First-principles data

compound; space group; functional; remark; result
inverse perovskite Er3InN; -; DFT-HSE06; -; "density of states within about 0.2 eV of the Fermi level 0.327 states/eV per atom; spin polarisation near the Fermi level -1.99 %; largest spin moment on one atom 3.010 μB"
Zr4Bi3AsSe4; Cm; DFT-HSE06; -; computed band gap 0.00 eV
ordered AlP0.875As0.125; P3m1; PET-OMat-S (machine-learned potential); without LO-TO splitting; top optical phonon 462 cm-1
Pb3MgS2Se2; R-3m; MACE-MPA-0 (machine-learned potential); -; "shear modulus (Hill average) 21.26 GPa; Young's modulus (Hill average) 55.89 GPa; elastic constant C11 69.05 GPa; elastic constant C12 36.33 GPa; elastic constant C13 40.58 GPa; elastic constant C33 81.07 GPa"